Simulation summary

[RPBE//rev-vdW-DF2] Mo(111) slab with adsorbed atomic F (remark: the same calculation in rev-vdW-DF2 missed its lab check on binding energies): harmonic free energy of adsorption at 10 Pa (200 °C) = -4.04 eV, harmonic free energy of adsorption at 10 Pa (300 °C) = -3.84 eV, harmonic free energy of adsorption at 10 Pa (400 °C) = -3.64 eV
[optB88-vdW//rev-vdW-DF2] MoOBr4 adsorbed on Si-terminated Mo3Si(110) (remark: the same calculation in rev-vdW-DF2 missed its lab check on binding energies): harmonic free energy of adsorption at 10 Pa (200 °C) = -2.36 eV, harmonic free energy of adsorption at 10 Pa (300 °C) = -2.08 eV, harmonic free energy of adsorption at 10 Pa (400 °C) = -1.79 eV
[optB88-vdW//rev-vdW-DF2] BH3 adsorbed on Ru(10-11) (remark: the same calculation in rev-vdW-DF2 missed its lab check on binding energies): harmonic free energy of adsorption at 10 Pa (200 °C) = -1.62 eV, harmonic free energy of adsorption at 10 Pa (300 °C) = -1.37 eV, harmonic free energy of adsorption at 10 Pa (400 °C) = -1.12 eV
[rev-vdW-DF2] C2H2 on Al-terminated θ-CuAl2(001) (remark: this method missed its lab check on binding energies): harmonic free energy of adsorption at 10 Pa (200 °C) = -1.00 eV, harmonic free energy of adsorption at 10 Pa (300 °C) = -0.74 eV, harmonic free energy of adsorption at 10 Pa (400 °C) = -0.49 eV
[rev-vdW-DF2] CH3C(O)CHCCH2/IrSi(011), Si-terminated, axes b < a < c (remark: this method missed its lab check on binding energies): harmonic free energy of adsorption at 10 Pa (200 °C) = -1.35 eV, harmonic free energy of adsorption at 10 Pa (300 °C) = -1.03 eV, harmonic free energy of adsorption at 10 Pa (400 °C) = -0.70 eV
[RPBE//rev-vdW-DF2] Al(N(CH3)2)2(CH3) adsorbed on Al-terminated Al3Ta(110) (remark: the same calculation in rev-vdW-DF2 missed its lab check on binding energies): harmonic free energy of adsorption at 10 Pa (200 °C) = 0.34 eV, harmonic free energy of adsorption at 10 Pa (300 °C) = 0.67 eV, harmonic free energy of adsorption at 10 Pa (400 °C) = 1.01 eV
[r2SCAN+rVV10//rev-vdW-DF2] CH3OH adsorbed on Si-terminated MnP-type RhSi(011) (axes b < a < c) (remark: the same calculation in rev-vdW-DF2 missed its lab check on binding energies): harmonic free energy of adsorption at 10 Pa (200 °C) = 0.16 eV, harmonic free energy of adsorption at 10 Pa (300 °C) = 0.40 eV, harmonic free energy of adsorption at 10 Pa (400 °C) = 0.63 eV
[rev-vdW-DF2] AlI3 on the Al/Ir-terminated (110) surface of IrAl (remark: this method missed its lab check on binding energies): harmonic free energy of adsorption at 10 Pa (200 °C) = -1.89 eV, harmonic free energy of adsorption at 10 Pa (300 °C) = -1.62 eV, harmonic free energy of adsorption at 10 Pa (400 °C) = -1.35 eV
[optB88-vdW//rev-vdW-DF2] AlH2I adsorbed on Al/Ni-terminated NiAl(110) (remark: the same calculation in rev-vdW-DF2 missed its lab check on binding energies): harmonic free energy of adsorption at 10 Pa (200 °C) = -0.66 eV, harmonic free energy of adsorption at 10 Pa (300 °C) = -0.39 eV, harmonic free energy of adsorption at 10 Pa (400 °C) = -0.12 eV
[RPBE//rev-vdW-DF2] AlI adsorbed on Al-terminated Al3Ti(110) (remark: the same calculation in rev-vdW-DF2 missed its lab check on binding energies): harmonic free energy of adsorption at 10 Pa (200 °C) = -0.63 eV, harmonic free energy of adsorption at 10 Pa (300 °C) = -0.39 eV, harmonic free energy of adsorption at 10 Pa (400 °C) = -0.15 eV
[RPBE//rev-vdW-DF2] CH3CH(CH3)NH2 on the Ni/Si-terminated NiSi(010) surface (b < a < c setting) (remark: the same calculation in rev-vdW-DF2 missed its lab check on binding energies): harmonic free energy of adsorption at 10 Pa (200 °C) = 0.65 eV, harmonic free energy of adsorption at 10 Pa (300 °C) = 0.91 eV, harmonic free energy of adsorption at 10 Pa (400 °C) = 1.16 eV
[RPBE//rev-vdW-DF2] SiH3OC(CH3)(CHC(CH3)(O)) adsorbed on the silicon-terminated (011) surface of PtSi (indexed with b < a < c) (remark: the same calculation in rev-vdW-DF2 missed its lab check on binding energies; a lower, chelated state may have been missed): harmonic free energy of adsorption at 10 Pa (200 °C) = 0.40 eV, harmonic free energy of adsorption at 10 Pa (300 °C) = 0.70 eV, harmonic free energy of adsorption at 10 Pa (400 °C) = 1.00 eV
[r2SCAN+rVV10//rev-vdW-DF2] Rh(EtCp)(chd) adsorbed on Rh(111), chd: 1,3-cyclohexadiene (remark: the same calculation in rev-vdW-DF2 missed its lab check on binding energies; the slab's lower magnetic state isn't used): harmonic free energy of adsorption at 10 Pa (200 °C) = -0.59 eV, harmonic free energy of adsorption at 10 Pa (300 °C) = -0.31 eV, harmonic free energy of adsorption at 10 Pa (400 °C) = -0.04 eV
[optB88-vdW//rev-vdW-DF2] AlHI2 on the Al/Sc-terminated (111) surface of Al3Sc (remark: the same calculation in rev-vdW-DF2 missed its lab check on binding energies; some starts fell apart, so it may be short-lived): harmonic free energy of adsorption at 10 Pa (200 °C) = -0.93 eV, harmonic free energy of adsorption at 10 Pa (300 °C) = -0.67 eV, harmonic free energy of adsorption at 10 Pa (400 °C) = -0.42 eV
[optB88-vdW//rev-vdW-DF2] CH3N(CH3)CH2C(CH3)O adsorbed on Ni-terminated δ-Ni2Si(100) (axes b < a < c) (remark: the same calculation in rev-vdW-DF2 missed its lab check on binding energies): harmonic free energy of adsorption at 10 Pa (200 °C) = -0.47 eV, harmonic free energy of adsorption at 10 Pa (300 °C) = -0.15 eV, harmonic free energy of adsorption at 10 Pa (400 °C) = 0.16 eV
[rev-vdW-DF2] cyclo-CH(CH3)CH2CH2CH2CH2 adsorption structure on Ir(111) (remark: this method missed its lab check on binding energies): harmonic free energy of adsorption at 10 Pa (200 °C) = 0.41 eV, harmonic free energy of adsorption at 10 Pa (300 °C) = 0.67 eV, harmonic free energy of adsorption at 10 Pa (400 °C) = 0.92 eV
[r2SCAN+rVV10//rev-vdW-DF2] SiH3N(CH3)2–MoSi2(110) adsorption system (tetragonal substrate, molybdenum/silicon surface termination) (remark: the same calculation in rev-vdW-DF2 missed its lab check on binding energies; some starts fell apart, so it may be short-lived): harmonic free energy of adsorption at 10 Pa (200 °C) = -0.52 eV, harmonic free energy of adsorption at 10 Pa (300 °C) = -0.24 eV, harmonic free energy of adsorption at 10 Pa (400 °C) = 0.04 eV
[r2SCAN+rVV10//rev-vdW-DF2] SiH3OCH3 adsorbate on TaSi2(10-12), Si-terminated (remark: the same calculation in rev-vdW-DF2 missed its lab check on binding energies): harmonic free energy of adsorption at 10 Pa (200 °C) = 0.00 eV, harmonic free energy of adsorption at 10 Pa (300 °C) = 0.27 eV, harmonic free energy of adsorption at 10 Pa (400 °C) = 0.53 eV
[rev-vdW-DF2] C2H2 adsorbate on NbSi2(10-12), Si-terminated (remark: this method missed its lab check on binding energies): harmonic free energy of adsorption at 10 Pa (200 °C) = -1.39 eV, harmonic free energy of adsorption at 10 Pa (300 °C) = -1.13 eV, harmonic free energy of adsorption at 10 Pa (400 °C) = -0.87 eV
[rev-vdW-DF2] Al(N(CH3)2)2(Me-amd) adsorbed on Al-terminated RuAl(100), Me-amd: N,N'-dimethylacetamidinate (remark: this method missed its lab check on binding energies): harmonic free energy of adsorption at 10 Pa (200 °C) = -0.89 eV, harmonic free energy of adsorption at 10 Pa (300 °C) = -0.49 eV, harmonic free energy of adsorption at 10 Pa (400 °C) = -0.09 eV
[optB88-vdW//rev-vdW-DF2] SiI2 adsorbed on Si-terminated CoSi2(111) (remark: the same calculation in rev-vdW-DF2 missed its lab check on binding energies): harmonic free energy of adsorption at 10 Pa (200 °C) = -1.01 eV, harmonic free energy of adsorption at 10 Pa (300 °C) = -0.73 eV, harmonic free energy of adsorption at 10 Pa (400 °C) = -0.46 eV
[rev-vdW-DF2] SiBr2I2* on Si-terminated TiSi(210) (cell axes b < c < a) (remark: this method missed its lab check on binding energies; an adsorbate has partly split; some starts fell apart, so it may be short-lived): harmonic free energy of adsorption at 10 Pa (200 °C) = -0.88 eV, harmonic free energy of adsorption at 10 Pa (300 °C) = -0.62 eV, harmonic free energy of adsorption at 10 Pa (400 °C) = -0.35 eV
[rev-vdW-DF2] SiI2 adsorbed on Co/Si-terminated CoSi(100) (remark: this method missed its lab check on binding energies; some starts fell apart, so it may be short-lived): harmonic free energy of adsorption at 10 Pa (200 °C) = -2.22 eV, harmonic free energy of adsorption at 10 Pa (300 °C) = -1.95 eV, harmonic free energy of adsorption at 10 Pa (400 °C) = -1.68 eV
[rev-vdW-DF2] C2H4 adspecies on the Si termination of tetragonal WSi2(112) (remark: this method missed its lab check on binding energies): harmonic free energy of adsorption at 10 Pa (200 °C) = -0.11 eV, harmonic free energy of adsorption at 10 Pa (300 °C) = 0.15 eV, harmonic free energy of adsorption at 10 Pa (400 °C) = 0.40 eV